According to RPBE//r2SCAN+rVV10, the reaction Ru(dmbd)(CO)3 → C9H9O3Ru* + H* (dissociative adsorption; dmbd = 2,3-dimethylbutadiene) on Pt(111), with a quarter layer of O in fcc hollows (2×2) (1.07 nm² cell) (remark: r2SCAN+rVV10 missed its lab check on barriers; a higher saddle may lie on the way; its electronic state is in doubt) has a surface reaction barrier from the adsorbed reactant, E$_{act}$ of 1.46 eV, a transition state energy with respect to the isolated reactants of 2.36 eV, an activation energy of the reverse reaction of 0.07 eV and a maximum uphill energy along the reaction pathway, from any state to any later one of 2.36 eV. According to transition-state theory on rev-vdW-DF2//r2SCAN+rVV10, the reaction [C11H19O2]* + Mo(CO)6 → [C11H19O2]Mo(CO)5* + CO at a full inhibitor layer of 2,2,6,6-tetramethyl-3,5-heptanedione (enol) (bound by Hthd + OH* → C11H19O2* + H2O; 1.4 per nm²), less one molecule per cell, on amorphous SiO$_{2}$ with 4.1×10¹⁴ OH/cm² (1.45 nm² cell, gas at 10 Pa) (remark: not checked against measurements; from a constrained structure, not a true saddle; one patch of a glass that a learned potential made; other bonds change too; the slab has a lower form; with estimated vibrations) has a log10 of the net turnover frequency in s⁻¹ at 150 °C, neglecting competing reactions of -25.8, a log10 of the net turnover frequency in s⁻¹ at 250 °C, neglecting competing reactions of -21.0 and a log10 of the net turnover frequency in s⁻¹ at 350 °C, neglecting competing reactions of -17.7. At the RPBE//rev-vdW-DF2 level, the surface reaction Co(CO)(NO)_ads → Co(NO)_ads + CO_ads on CoSi$_{2}$(111), Si termination (remark: this method puts whole depositions too far uphill) shows a ΔE$_{rxn}$ (species adsorbed separately) of -1.08 eV. At the HSE06 on r2SCAN geometries level, a Ga atom (neighbours O at 1.83, 1.89, 1.94 and 2.31 Å; H at 1.61 Å; nearest metal Ga at 2.90 Å; 1.61 Å from the defect) at interstitial H (charge -1; as H on metal; nearest metals Ga at 1.6 Å, Zn at 1.7 Å, Ga at 2.5 Å, Ga at 3.0 Å and In at 3.0 Å) in amorphous In-Ga-Zn oxide (In:Ga:Zn = 2:3:1) (remark: such values missed their lab check; a learned potential made the glass; usually not the lowest form at this charge; includes a lasting rearrangement of the glass) shows a ⁷¹Ga quadrupole coupling constant (C_Q) of 19.0 MHz and an EFG asymmetry parameter η of 0.48. At the r2SCAN+rVV10 level, single Ga atom on freestanding 1T-TiS$_{2}$ monolayer with one S vacancy in the top S layer (where it lands from above) (remark: this method missed its lab check) shows an atom height above the monolayer mid-plane of 3.21 angstrom. According to rev-vdW-DF2, the reaction Ta((CH3)3CNH)(NH3)* → Ta((CH3)3CN)(NH3)* + H* on N-terminated ε-TaN(10-11) (remark: this method puts whole depositions too far uphill) has a ΔE$_{rxn}$ (species adsorbed separately) of -0.87 eV. At the transition-state theory on ωB97M-V//PBE0-D3(BJ) level, the gas-phase reaction PH2(tBu) + H2O → PH(tBu)(OH) + H2 (remark: not checked against measurements; the barrier from the reactants' complex may be much higher) shows a log10(k$_{obs}$/s⁻¹) under pseudo-first-order conditions, 100 Pa co-reactant, 200 °C of -26.0, a log10(k$_{obs}$/s⁻¹) under pseudo-first-order conditions, 100 Pa co-reactant, 300 °C of -21.1 and a log10(k$_{obs}$/s⁻¹) under pseudo-first-order conditions, 100 Pa co-reactant, 400 °C of -17.6. At the r2SCAN+rVV10 level, the reaction O-H* + HfCp(NMe2)3 → O-Hf(C5H5)(NMe2)2* + HNMe2 (HfCp(NMe2)3 = (cyclopentadienyl)tris(dimethylamido)hafnium) at a full inhibitor layer of (dimethylamino)trimethylsilane (bound by SiMe3(NMe2) + H* → SiC3H9* + C2H7N; 2.5 per nm²), less one molecule per cell, on amorphous HfO$_{2}$ with 6.7×10¹⁴ OH/cm² (1.19 nm² cell) (remark: one patch of a glass that a learned potential made) shows a Bader net atomic charge of the reacting H at the saddle point of 0.56 e, a Bader net atomic charge of the reacting Hf at the saddle point of 2.35 e and a Bader net atomic charge of the reacting N at the saddle point of -1.24 e.